1. pristine surface of amorphous InGaZnO₄, surface In atom (bonded to 3 O, and to C of the adsorbate; 0.5 Å below the adsorbate-free surface's top heavy atom) beside reacted ZnMe2 (split into CH3Zn (on O) and CH3 (on In)), coverage 0.86 per nm²: HSE06 ΔSCF on r2SCAN+rVV10 geometries (remark: its lab check passed, but had no case like this; one small patch, and a learned potential made the glass; its calibration, in a metal, may not carry over; other products may be lower) In 3d5/2 XPS binding energy referred to the vacuum level of the surface before adsorption and calibrated to a single measured peak 450.30 eV